CsNbI3 in P-6m2 was studied in r2SCAN+rVV10, where its magnetic moment per atom equals 0.00 μB per atom.
Ba2ThMoO6 in #87 was studied in r²SCAN, where its magnetic moment per atom equals 0.00 μB per atom.
Within optB86b-vdW, ThSiI in #164 is found to have a magnetic moment per atom of 0.00 μB per atom.
Within GGA-PBE, LaAuS in #62 is found to have a magnetic moment per atom of 0.00 μB per atom.
Within r²SCAN, LaOs2P2 in #129 is found to have a magnetic moment per atom of 0.00 μB per atom.
CsKO2 in P-62m was studied in r²SCAN, where its magnetic moment per atom equals 0.00 μB per atom.
Within r2SCAN+rVV10, ScF3 in #194 is found to have a magnetic moment per atom of 0.00 μB per atom.
Ca3MnFe2O8 in #31 was studied in r²SCAN, where its magnetic moment per atom equals 0.00 μB per atom.
Sr2LaTaO6 in #14 was studied in r²SCAN, where its magnetic moment per atom equals 0.00 μB per atom.
AlOF in #160 was studied in r2SCAN+D4, where its magnetic moment per atom equals 0.00 μB per atom.
Within GGA-PBE, Lu2Sc3O7 in C2/m is found to have a magnetic moment per atom of 0.00 μB per atom.
Within r²SCAN, YRh2Sn in #225 is found to have a magnetic moment per atom of 0.19 μB per atom.
Within r2SCAN+rVV10, Hf4Ge2Te3 in P63/mmc is found to have a magnetic moment per atom of 0.00 μB per atom.
MnPd2F6 in Pbcn was studied in r2SCAN+U, where its magnetic moment per atom equals 0.00 μB per atom.
Within r²SCAN, Ta3Nb3Au2 in #155 (remark: the magnetic order is undecided) is found to have a magnetic moment per atom of 0.17 μB per atom.
Re3BC in #164 was studied in r²SCAN, where its magnetic moment per atom equals 0.00 μB per atom.